Computed values

## Y2AlInN4 (Pmm2, orthorhombic)
PET-OMAD-S (machine-learned potential) results
remark: doubtful: the cell and its end members may not have kept one structure
E_mix (ref. Y3InN4 and Al3InN4, both Pmmm): 93.39 meV atom⁻¹

## YAl2InN4 (Pmmm, orthorhombic)
r2SCAN results
remark: doubtful: the cell and its end members may not have kept one structure
E_mix (ref. Y3InN4 and Al3InN4, both Pmmm): 288.2 meV atom⁻¹